Calculations on Cr on Mo's site at the stacking fault on (110) in MoSi2 (I4/mmm) (with a shift of 1/4[1-11]) with PBEsol on r2SCAN geometries (remark: not checked against measurements) yield a segregation energy at the site closest to the fault plane (negative = bound) of -0.135 eV.

Calculations on Re substituting for Cu at the unstable stacking fault for 1/2[1-10] slip on (110) in Cu (Fm-3m, No. 225) with RPBE on r2SCAN geometries (remark: not checked against measurements) yield a segregation energy at the site closest to the fault plane (negative = bound) of 0.272 eV and a ΔE_seg (most favorable site near the fault, negative = segregation favored) of 0.004 eV.

With PBEsol on r2SCAN geometries, we obtain for Hf substituting for Si at the (110) antiphase boundary in SiC (F-43m, No. 216) (after sliding sideways from the ideal structure, charge 0) (remark: not checked against measurements; the reference site may not be converged) a segregation energy at the site closest to the fault plane (negative = bound) of 0.536 eV and a ΔE_seg (most favorable site near the fault, negative = segregation favored) of -0.495 eV.

Calculations on Ge substituting for Al at the unstable stacking fault for 1/6[11-2] slip on (111) in Al (Fm-3m, No. 225) with PBEsol on r2SCAN geometries (remark: not checked against measurements) yield a segregation energy at the site closest to the fault plane (negative = bound) of -0.095 eV.